* bare (111)-oriented Ir, band of the Ru-O stretch of O bonded to Ru (one mode per cell) at the reacting site after the step RuO4 → RuO3* + O*, A_cell = 1.0 nm²: DFT-PBEsol (remark: such values missed their lab check in r2SCAN+rVV10; the product may have lower forms) harmonic wavenumber 954 cm-1
* SiO2/Si0.5Ge0.5(001) interface with the Si0.5Ge0.5 strained to Si, Si dangling bond (backed by two Si and one Ge, a centre of the Pb family) near the interface, 0.9 Å into the Si0.5Ge0.5 from interface 1, total charge 0, reaction: Si-H + H′2 → Si-H′ + HH′: HSE06 + transition-state theory with a kT/h prefactor (remark: one path at one site in one model; this method missed its lab check) log10 of the zero-point-corrected forward rate per second (at 125 °C) -18.3, log10 of the zero-point-corrected forward rate per second (at 400 °C) -5.3
* non-crystalline In–Ga–Zn oxide with [In]:[Ga]:[Zn] = 1:1:2, O atom (bonded to 1 In, 1 Ga and 2 Zn; 2.56 Å from the defect) at an O vacancy with one H 4.3 Å away (charge -1; as H on metal; the missing O was bonded to 2 In and 2 Zn; the metals nearest to the vacant site are In at 1.7 Å, Zn at 1.9 Å, Zn at 2.0 Å, Zn at 2.6 Å and Zn at 3.3 Å): DFT (r2SCAN) (remark: not checked against measurements; a learned potential made the glass; it may ionize in a larger cell; metals trap two of the electrons, and in HSE06 such forms are almost never as stable as charge +1; includes a lasting rearrangement of the glass; without the cell's charged background, about 0.2 eV higher per unit of positive charge; with the core hole its sign may differ) initial-state O 1s binding-energy shift (relative to its element's mean in the defect-free film) 0.03 eV, initial-state O 1s binding-energy shift (relative to the same atom without the defect) 0.60 eV
* gaseous P(NEtMe)2(OH), name: bis(ethylmethylamino)(hydroxy)phosphine: G0W0@ωB97X-D3(BJ)//ωB97X-D3(BJ) binding energy of occupied level 1 (counted from the highest, with levels of like energy grouped) 8.1 eV, binding energy of occupied level 2 (counted from the highest, with levels of like energy grouped) 8.7 eV, binding energy of occupied level 3 (counted from the highest, with levels of like energy grouped) 9.5 eV, binding energy of occupied level 4 (counted from the highest, with levels of like energy grouped) 11.9 eV, binding energy of occupied level 5 (counted from the highest, with levels of like energy grouped) 12.4 eV, binding energy of occupied level 6 (counted from the highest, with levels of like energy grouped) 12.7 eV
* H2 adsorbed on Ru(10-15) precovered with p-cymene at 1.2 molecules per nm², 1.69 nm² cell, cymene: p-cymene: r2SCAN+rVV10//rev-vdW-DF2 (remark: the same calculation in rev-vdW-DF2 missed its lab check on clean surfaces; an adsorbed state may be short-lived; it may split as it lands) adsorption energy (negative if bound) -1.02 eV
* SiI2N(CH3)2* → N(CH3)2* + SiI2* step on the ScSi(010) slab with Sc and Si in its terminating layer (bulk axis order c < a < b): harmonic transition-state theory on rev-vdW-DF2 (remark: this method missed its lab check on barriers; a reactant or product has no intact minimum; further bonds break past the saddle) log10 of the forward rate constant in s⁻¹ (200 °C) 5.9, log10 of the forward rate constant in s⁻¹ (300 °C) 7.2, log10 of the forward rate constant in s⁻¹ (400 °C) 8.2
* free-standing HfO2 slab (parent phase: cubic Fm-3m, orientation: (100), cation layers: 6), double-sided H2O adsorption, 1 per side per 25 Å² cell: r2SCAN+rVV10 (remark: not checked against measurements; the film left that phase as it relaxed, and what it became depends on the search) mean bond length of O bound to 2 cations (at the surface) 2.00 Å, mean Bader charge of O bound to 2 cations (at the surface) -1.28 e, mean bond length of O bound to 3 cations (at the surface) 2.12 Å, mean Bader charge of O bound to 3 cations (at the surface) -1.34 e, mean bond length of OH bound to 2 cations (at the surface) 2.15 Å, mean Bader charge of OH bound to 2 cations (at the surface) -0.67 e
* NH2 adsorbed on AlN(10-10), with one OH on each top Al and one H on each top N, coverage 1.08 per nm², intact: r2SCAN+rVV10 (remark: the surface is metastable, as it has a lower form) net Bader charge on the adsorbate -0.01 e, vacuum level shift on adsorption -0.04 eV, magnitude of the adsorbate's Hirshfeld spin moment 0.95 μB